Simulation summary

Crystal; Case; Theory; Remark; Solution energy E_sol with respect to C-type Y2O3 and monoclinic HfO2 [eV per Y]
freestanding (111)-oriented Hf0.5Zr0.5O2 thin film 6 cation layers thick, cut from the ferroelectric orthorhombic Pca2_1 phase; polar along c, Hf and Zr alternating plane by plane, 1×2 supercell, 2 OH⁻ added to the positive end and 2 H⁺ added to the negative end of the polarization, 2 Y replacing Hf and 1 missing O per 91 Å² cell, dopants placed in the middle layers; r²SCAN on r²SCAN+rVV10 geometries; not checked against measurements; 0.646